DFT results

Q: What does r²SCAN give for Sc3TaCo4 in Pmmm?
A: The magnetization M is 0.28 μ_B/atom.

Q: What does r²SCAN+U give for Co2V3W(PO4)6 in P1?
A: The magnetization M is 0.03 μ_B/atom.

Q: What does r²SCAN+U give for Ga3UI7 in Cm?
A: The magnetization M is 0.18 μ_B/atom.

Q: What does r²SCAN give for Ba7In2P2 in Cmmm?
A: The magnetization M is 0.25 μ_B/atom.

Q: What does r²SCAN give for CoPtBe2 in Fm-3m?
A: The magnetization M is 0.00 μ_B/atom.

Q: What does r²SCAN give for Ti2Co3Al in Cmmm?
A: The magnetization M is 0.33 μ_B/atom.

Q: What does r²SCAN+rVV10 give for Cs5CoO2Te in P4/mmm?
A: The magnetization M is 0.00 μ_B/atom.

Q: What does r²SCAN give for Ti4NbS8 in R-3m?
A: The magnetization M is 0.03 μ_B/atom.

Q: What does r²SCAN give for Pd8PtAu3 in P-1?
A: The magnetization M is 0.19 μ_B/atom.

Task: estimate the r²SCAN+U result for CsCuAlF6 in Pnma.
Answer: magnetization M 0.00 μ_B/atom

Q: What does r²SCAN+rVV10 give for C26H24Br2CoN4O8 in P-1?
A: The magnetization M is 0.05 μ_B/atom.

Task: estimate the r²SCAN result for FeIrSi in Pnma.
Answer: magnetization M 0.92 μ_B/atom

Task: estimate the r²SCAN result for La3Pd2Cu in P2_1/m.
Answer: magnetization M 0.05 μ_B/atom

Task: estimate the r²SCAN+U result for BaVMoO6 in C2.
Answer: magnetization M 0.11 μ_B/atom

Q: What does r²SCAN give for CsFeIO6 in P312?
A: The magnetization M is 0.00 μ_B/atom.

Q: What does r²SCAN give for YbFe2Al10 in Cmcm?
A: The magnetization M is 0.00 μ_B/atom.

Q: What does r²SCAN give for NiAuSe2 in R-3m?
A: The magnetization M is 0.00 μ_B/atom.

Task: estimate the r²SCAN result for Sc7CCl12 in R3.
Answer: magnetization M 0.05 μ_B/atom

Task: estimate the r²SCAN result for FeCoPt in I4mm.
Answer: magnetization M 1.81 μ_B/atom

Task: estimate the r²SCAN result for TiVW2 in Immm.
Answer: magnetization M 0.00 μ_B/atom

Q: What does r²SCAN+U give for PbCd2Ni6Te3O18 in P63/m?
A: The magnetization M is 0.00 μ_B/atom.

Q: What does r²SCAN+U give for Ca2CrF6 in P21/c?
A: The magnetization M is 0.44 μ_B/atom.

Q: What does r²SCAN+U give for YPu2F11 in Ibam?
A: The magnetization M is 0.00 μ_B/atom.

Task: estimate the r²SCAN+U result for LuNi7O12 in Im-3.
Answer: magnetization M 0.35 μ_B/atom

Task: estimate the r²SCAN result for NpCo2Ge2 in I4/mmm.
Answer: magnetization M 0.00 μ_B/atom

Q: What does r²SCAN give for Sr3Al2 in Cmmm?
A: The magnetization M is 0.09 μ_B/atom.

Task: estimate the r²SCAN result for Sr2NiRh4Sn3 in P-4m2.
Answer: magnetization M 0.00 μ_B/atom

Task: estimate the r²SCAN+U result for KCeCoF6 in P-31c.
Answer: magnetization M 0.44 μ_B/atom

Q: What does r²SCAN+rVV10 give for CeScI4 in P2/m?
A: The magnetization M is 0.50 μ_B/atom.

Q: What does r²SCAN give for La3ZnSi3 in Imm2?
A: The magnetization M is 0.00 μ_B/atom.

Task: estimate the r²SCAN+rVV10 result for Rb3CrPu2Se6 in C2/m.
Answer: magnetization M 1.08 μ_B/atom

Task: estimate the r²SCAN result for MnFe2Ir in I4/mmm.
Answer: magnetization M 0.60 μ_B/atom